Computed values

compound  case  theory  remark  E_seg,min (bulk interstitial reference in IrAl, negative = bound) [eV]
IrAl(110) / SiO2(0001) α-quartz (O-terminated) coincidence interface containing interstitial H  one impurity atom per 1.27 nm², near-coincidence match of 10:6 surface cells, in-plane rotation 0°, misfit accommodated by straining SiO2 1.4% and -0.6%  DFT (r2SCAN)  not checked against measurements; an idealized interface, with no sites tried inside the SiO2; the partner has distorted; the host has moments that may be an artifact  -2.73